First-principles data

compound; case; functional; remark; result
α-quartz SiO2(10-10) at 7.6 vicinal silanol groups/nm²; etch step (*O)3Si(OH) + HF(g) + H2O(g) → (*O)3SiF + H2O(g) + H2O(g) (HF replacing OH, with H2O as the proton's relay), 1.31 nm² slab model; transition-state theory on rev-vdW-DF2//r2SCAN+rVV10; "r2SCAN+rVV10 missed its lab check on barriers; the products lie above the transition state; the saddle may be that of another motion"; "log10 of the rate constant of crossing the barrier in s⁻¹ (from the adsorbed state, 25 °C) -8.9; log10 of the rate constant of crossing the barrier in s⁻¹ (from the adsorbed state, 250 °C) 0.7; log10 of the rate constant of crossing the barrier in s⁻¹ (from the adsorbed state, 600 °C) 5.8"
Ge(100)-(2×1)-H with singly H-terminated dimer atoms; reaction Ge-H* + GaMe3 → Ge-Me* + GaHMe2 (ligand's swap with surface hydrogen), lateral cell area of 1.28 nm²; transition-state theory on r2SCAN+rVV10; not checked against measurements; "log10 of the rate constant of crossing the barrier in s⁻¹ (from the adsorbed state, 300 °C) 1.7; log10 of the rate constant of crossing the barrier in s⁻¹ (from the adsorbed state, 400 °C) 3.2"
otherwise Cl-covered Si(001)-2×1; reaction GeH3SiH3(g) → GeH2SiH3* + H* (dissociative adsorption) at the two atoms of one dimer (bare Si and bare Si), 2.36 nm² cell; transition-state theory on HSE06-D3(BJ)//r2SCAN+rVV10 with a ωB97M-V cluster correction; r2SCAN+rVV10 missed its lab check on barriers; "log10 of the rate constant of crossing the barrier in s⁻¹ (from the adsorbed state, 800 °C) 10.7; log10 of the rate constant of crossing the barrier in s⁻¹ (from the adsorbed state, 1000 °C) 11.0"
Si0.5Ge0.5(100)-(2×1):H (one H per dimer atom); etch step (*Ge)(*GeH)(*Si)Si(OH) + H2O(g) + H2O(g) → (*Ge)(*Si)Si(OH)2 + *GeH2 + H2O(g) (H2O breaking the Si-Ge dimer bond, with a second H2O as the proton's relay), reacting Si initially bonded to O (1.66 Å), Si (2.36 Å), Ge (2.40 Å) and Ge (2.46 Å), breaking the 2.46 Å bond, cell area 1.22 nm²; transition-state theory on RPBE//r2SCAN+rVV10; "r2SCAN+rVV10 missed its lab check on barriers; one random arrangement of the alloy; the saddle may be that of another motion"; "log10 of the rate constant of crossing the barrier in s⁻¹ (from the adsorbed state, 25 °C) -11.0; log10 of the rate constant of crossing the barrier in s⁻¹ (from the adsorbed state, 250 °C) -1.5"
β-Si3N4(0001) (NH2: 6.0 nm⁻², NH: 6.0 nm⁻²); "etch step (*N)2(*NH)SiF + HF(g) → (*N)2SiF2···*NH2 (HF adding across the Si-N back bond (to *NH); biaxially strained by -2%), 1.44 nm² slab model"; transition-state theory on HSE06-D3(BJ)//r2SCAN+rVV10 with a ωB97M-V cluster correction; "r2SCAN+rVV10 missed its lab check on barriers; a lower path may exist"; "log10 of the rate constant of crossing the barrier in s⁻¹ (from the adsorbed state, 25 °C) -14.8; log10 of the rate constant of crossing the barrier in s⁻¹ (from the adsorbed state, 250 °C) -3.0; log10 of the rate constant of crossing the barrier in s⁻¹ (from the adsorbed state, 600 °C) 3.2"